Calculations on a neutral Ba vacancy (12-fold site) in Ba2Sr2Cu (space group P4/mmm) (30-atom cell) with DFT-HSE06 yield a density of states within about 0.4 eV of the Fermi energy of 0.895 states/eV per atom.
With DFT-PBEsol, we obtain for a Cu-on-Mn substitution (15-fold site) in Mn5 Si3 (space group #193) (1 in 20) (remark: doubtful) a unit-cell parameter a of 6.697 Å, a c-axis lattice parameter of 4.570 Å, a mean dopant–neighbour distance over the 15 closest atoms of 2.703 Å and a relative variation of the volume per atom of 2.138 %.